Simulation summary

r²SCAN predicts that Pd$_6$Ge$_2$P (space group P3) has a magnetic moment per atom of 0.00 μ_B/atom.

r2SCAN+rVV10 gives RhSbF$_8$ (space group C2/m) a magnetic moment per atom of 0.00 μ_B/atom.

the learned potential PET-MAD (on structures that it relaxed and DFT didn't) gives KCuSc2S4 (space group R3m) (ion: Cu, by: vacancy) a copper vacancy migration energy E$_m$ (machine-learning interatomic potential) of 0.37 eV.

r²SCAN gives Nd$_3$Lu$_4$Mg$_{13}$ (space group P4mm) a formation energy of -0.08 eV per atom.

PBE gives Rb$_4$Au$_7$Sn$_2$ (space group R$\bar{3}$m) a magnetic moment per atom of 0.00 μ_B/atom.

a calculation of effective masses (r2SCAN on HSE06+D3's structure, without spin-orbit coupling) gives PbMg(BO$_3$)$_2$ (space group R$\bar{3}$) a m$_h$* along the lightest direction of 2.34 mₑ, a largest principal effective mass of holes of 33.63 mₑ, a separation ΔE between the top valence band and the next lower band at the hole band edge of 0.31 eV, a minimum CB to CB+1 separation ΔE$_{min}$ around the CBM of 4.53 eV and a minimum VB1–VB2 splitting over states near the VBM of 0.01 eV.

PBEsol predicts that HfO2: polar orthorhombic HfO2 with 1 Si, 1 Y and 1 H added, and 2 Hf removed, structure a1a347 has an energy change from the start of -0.12 eV.

PBE predicts that the (001) surface plane of CsReRuP$_2$ (space group I$\bar{4}$m2) (different surface termination) has a surface energy σ of 0.49 J/m2.

PBE gives the −0.5%-strained surface terminated by H$_2$N–Si–Si(O)–OCH$_3$ dimers a combined strain and steric hindrance energy of 0.94 eV per dimer and an electron removal energy of 3.72 eV.

r²SCAN gives the (112) surface plane of Hf$_2$PdH$_2$ (space group I4/mmm) a surface energy σ of 1.75 J/m2.

r²SCAN predicts that LaErAl4 (space group R-3m) has a mass density of 5.47 g cm⁻³, a decomposition energy (negative if stable) of 10 meV per atom and a density of states at the Fermi level of 0.62 per eV per atom.

r2SCAN+rVV10 predicts that GeW6Mo12Se36 (space group P-3m1) has a mass density of 7.38 g cm⁻³, a decomposition energy (negative if stable) of 62 meV per atom, an atomization energy per atom of 4.70 eV per atom and a density of states at the Fermi level of 0.17 per eV per atom.

r²SCAN gives strontium scandate (space group Fd$\bar{3}$m) a formation energy of -3.58 eV per atom.

r2SCAN+rVV10 gives the (111) surface plane of Sc$_2$RuAl (space group Fm$\bar{3}$m) a surface energy σ of 1.76 J/m2.

r²SCAN predicts that corundum-type Mg$_4$Ta$_2$O$_9$ has a magnetic moment per atom of 0.00 μ_B/atom.

HSE06+D3 gives antifluorite copper(I) telluride a calculated E$_g$ of 0.99 eV. In the lab, Cu2Te (phase not stated) shows a band gap of 1.04 eV (300 K, indirect).